Computed values

r2SCAN+rVV10 predicts that a surface Mo atom (bonded to 10 Mo, and to C and Al of the adsorbate; 0.1 Å above the adsorbate-free surface's top heavy atom) beside the adsorbed product of the step AlMe* → Al* + Me* (earlier: AlMe3 monomer dissociates at its bond to Me, then the fragment gives Me to the face) on clean Mo(110) (coverage 0.89 per nm²) (remark: the product may have lower forms) has a length of the shortest molybdenum–molybdenum bond of 2.70 angstrom, a length of the longest molybdenum–molybdenum bond of 3.20 angstrom, a Mo(surface)-C(adsorbate) bond distance of 2.32 angstrom and a Mo(surface)-Al(adsorbate) bond distance of 2.92 angstrom.